DFT results

Compound	System	Method	Remark	¹⁷O isotropic hyperfine coupling constant [MHz]	Principal ¹⁷O hyperfine coupling constant of smallest magnitude [MHz]	Principal ¹⁷O HFCC (middle in magnitude) [MHz]	Principal ¹⁷O hyperfine coupling constant of largest magnitude [MHz]
a-InGaZnO₄ obtained at a quenching rate of 270 K ps⁻¹	O atom (neighbours Ga at 1.83 Å (which has 3 O), In at 2.17 Å (6 O), In at 2.21 Å (5 O), In at 2.21 Å (6 O); 2.88 Å from the defect) at an O vacancy (charge +1; the missing O was bonded to 1 In, 1 Ga and 1 Zn; nearest metals Zn at 1.7 Å, Ga at 2.1 Å, In at 2.5 Å, Ga at 3.2 Å and Ga at 3.5 Å)	r²SCAN	not checked against measurements; a learned potential made the glass; this form is never the stable one in HSE06	-50.7	-38.3	-38.5	-75.3